Computed values

## Hf3GeO8 (I-42m, no. 121), Lu dopant on a Hf site (8-fold site), 1-in-12 replacement
r2SCAN meta-GGA results
remark: doubtful
ΔE_sub: 2.62 eV

## MnFe2Pt4Ni4 (Immm, no. 71)
r2SCAN meta-GGA results
mean Mn–neighbor distance (12 nearest neighbors): 2.725 Å

## rhombohedral BiFeO3 (R3c), Co substituting for Fe, 1 in 6
r2SCAN meta-GGA results
cell spin magnetic moment: 1.004 μ_B
largest single-site spin moment (m_max): 3.954 μ_B

## Ba3SrMg8 (R3m)
HSE06 hybrid DFT results
density of states within about 0.4 eV of the Fermi energy: 0.755 states/eV per atom

## TaV3Te8 (P-6m2, no. 187), Se dopant on a Te site (site 4 of 4), 1-in-24 replacement
HSE06+D3(BJ) results
remark: doubtful: it includes the strain energy of another functional's geometry
ΔE_sub: -0.57 eV

## (11-20) ScZrN2 surface (R-3m, no. 166), d_slab = 4.8 Å
WC results
computed band gap: 0.00 eV

## Sr4BiBr5 (C2/m, no. 12), neutral Br vacancy (site 3 of 3), 30-atom supercell
r2SCAN+D4 results
cell spin magnetic moment: 1 μ_B
largest single-site spin moment (m_max): 0.058 μ_B

## (001) BaNiSi surface (Cmce, no. 64), d_slab = 15.0 Å
r2SCAN+rVV10 results
surface energy per unit area: 1.35 J/m^2

## Ta3Ir5 (Pbam, no. 55)
r2SCAN meta-GGA results
density of states within about 0.4 eV of the Fermi energy: 0.631 states/eV per atom

## CdSn2Se3 (I4/mmm, no. 139)
TM results
density of states within about 0.4 eV of the Fermi energy: 0.122 states/eV per atom

## URhGa5 (P4/mmm)
OFR2 results
density of states within about 0.4 eV of the Fermi energy: 0.824 states/eV per atom

## Ti4N (Cmmm), neutral Ti vacancy (15-fold site), 30-atom cell, Ti-rich
HSE06 hybrid DFT results
remark: doubtful: it includes the strain energy of another functional's geometry
energy of formation: 4.48 eV

## (010) Zr2VCN2 surface (Imm2, no. 44), d_slab = 9.0 Å
r2SCAN meta-GGA results
work function: 2.83 eV

## HfTiSe2Te2 (Cm, no. 8)
HSE06+D3(BJ) results
remark: doubtful: it includes the strain energy of another functional's geometry
ΔEf: -1.12 eV atom⁻¹

## KReBr6 (R-3, no. 148), Ru dopant on a Re site, 1-in-4 replacement
r2SCAN+rVV10 results
remark: doubtful
density of states within about 0.4 eV of the Fermi energy: 0.465 states/eV per atom
cell spin magnetic moment: 9.069 μ_B
largest single-site spin moment (m_max): 2.040 μ_B

## YSc2InN (P4/mmm, no. 123)
optB88-vdW results
density of states within about 0.4 eV of the Fermi energy: 0.491 states/eV per atom